## TaPd4Pt4 [I4/mmm]
r²SCAN results
ε2^inter(0.5 eV): 82
ε2^inter(0.75 eV): 52
ε2^inter(1 eV): 38
ε2^inter(1.25 eV): 37
ε2^inter(1.5 eV): 37
ε2^inter(2 eV): 27

## ordered La2Br2.5Cl0.5 [No. 12]
r2SCAN+rVV10 results
ε2^inter(0.5 eV): 25
ε2^inter(0.75 eV): 27
ε2^inter(1 eV): 20
ε2^inter(1.25 eV): 11
ε2^inter(1.5 eV): 8.2
ε2^inter(2 eV): 5.9

## Y2FeCuC [No. 123]
r²SCAN results
ε2^inter(3 eV): 11
ε2^inter(5 eV): 5.5

## PaTc2Ga [No. 123]
r²SCAN results
ε2^inter(0.5 eV): 53
ε2^inter(0.75 eV): 47
ε2^inter(1 eV): 27
ε2^inter(1.25 eV): 17
ε2^inter(1.5 eV): 20
ε2^inter(2 eV): 22

## ε1-tricopper germanide
r²SCAN results
ε2^inter(0.5 eV): 53
ε2^inter(0.75 eV): 31
ε2^inter(1 eV): 20
ε2^inter(1.25 eV): 13
ε2^inter(1.5 eV): 11
ε2^inter(2 eV): 15

## Au7GaSn2Sb2 [No. 139]
r²SCAN results
ε2^inter(0.5 eV): 92
ε2^inter(0.75 eV): 55
ε2^inter(1 eV): 40
ε2^inter(1.25 eV): 27
ε2^inter(1.5 eV): 19
ε2^inter(2 eV): 15

## Hf5In2C3 [No. 166]
r²SCAN results
ε2^inter(3 eV): 13
ε2^inter(5 eV): 8.6

## YMg9Au3 [No. 12]
r²SCAN results
ε2^inter(0.5 eV): 124
ε2^inter(0.75 eV): 62
ε2^inter(1 eV): 36
ε2^inter(1.25 eV): 23
ε2^inter(1.5 eV): 20
ε2^inter(2 eV): 18

## Y6Al2ON [No. 225]
r²SCAN results
ε2^inter(3 eV): 8.8
ε2^inter(5 eV): 5.8

## La4Ni2In3 [No. 10]
r²SCAN results
ε2^inter(3 eV): 12
ε2^inter(5 eV): 7.0

## Ca2CuP2 [No. 12]
r²SCAN results
ε2^inter(3 eV): 11
ε2^inter(5 eV): 7.2

## Mg2AgIn [No. 123]
r²SCAN results
ε2^inter(0.5 eV): 66
ε2^inter(0.75 eV): 82
ε2^inter(1 eV): 67
ε2^inter(1.25 eV): 28
ε2^inter(1.5 eV): 17
ε2^inter(2 eV): 17

## YSc2HfN4 [P2/m]
r²SCAN results
ε2^inter(0.5 eV): 0.18
ε2^inter(0.75 eV): 1.4
ε2^inter(1 eV): 1.4
ε2^inter(1.25 eV): 0.43
ε2^inter(1.5 eV): 0.22
ε2^inter(2 eV): 0.09

## Ca5Cu2In [I4/mcm]
r²SCAN results
ε2^inter(3 eV): 3.4
ε2^inter(5 eV): 3.9

## Zr8Pd3In [No. 123]
r²SCAN results
ε2^inter(0.5 eV): 53
ε2^inter(0.75 eV): 41
ε2^inter(1 eV): 34
ε2^inter(1.25 eV): 32
ε2^inter(1.5 eV): 34
ε2^inter(2 eV): 27

## BaPtAu3 [No. 194]
r²SCAN results
ε2^inter(0.5 eV): 24
ε2^inter(0.75 eV): 9.2
ε2^inter(1 eV): 10
ε2^inter(1.25 eV): 16
ε2^inter(1.5 eV): 20
ε2^inter(2 eV): 16

## Sc5PdPt4 [P4/mmm]
r²SCAN results
ε2^inter(0.5 eV): 16
ε2^inter(0.75 eV): 7.8
ε2^inter(1 eV): 8.9
ε2^inter(1.25 eV): 9.5
ε2^inter(1.5 eV): 6.8
ε2^inter(2 eV): 6.5

## Pt3Cu3Al2 [No. 47]
r²SCAN results
ε2^inter(0.5 eV): 63
ε2^inter(0.75 eV): 62
ε2^inter(1 eV): 47
ε2^inter(1.25 eV): 35
ε2^inter(1.5 eV): 27
ε2^inter(2 eV): 18

## SrAg2In2 [No. 139]
r²SCAN results
ε2^inter(3 eV): 5.6
ε2^inter(5 eV): 3.9

## Mg2Ag5Ga [No. 55]
r²SCAN results
ε2^inter(3 eV): 6.8
ε2^inter(5 eV): 3.0

## CaYRh2Ga [No. 44]
r²SCAN results
ε2^inter(3 eV): 14
ε2^inter(5 eV): 4.6

## SC16 gallium monoarsenide [No. 205]
r²SCAN results
ε2^inter(0.5 eV): 3.6
ε2^inter(0.75 eV): 3.0
ε2^inter(1 eV): 2.7
ε2^inter(1.25 eV): 2.9
ε2^inter(1.5 eV): 3.8
ε2^inter(2 eV): 7.9

## Mg3Rh2Cu [No. 123]
r²SCAN results
ε2^inter(0.5 eV): 44
ε2^inter(0.75 eV): 40
ε2^inter(1 eV): 47
ε2^inter(1.25 eV): 32
ε2^inter(1.5 eV): 23
ε2^inter(2 eV): 16

## NbFe4Co [No. 216]
r²SCAN results
ε2^inter(0.5 eV): 68
ε2^inter(0.75 eV): 51
ε2^inter(1 eV): 47
ε2^inter(1.25 eV): 43
ε2^inter(1.5 eV): 37
ε2^inter(2 eV): 30